Simulation summary

At the rVV10 level, In2SnSe2Te2 [R3m] (remark: without LO-TO splitting) shows a top zone-centre optical mode of 164 cm⁻¹.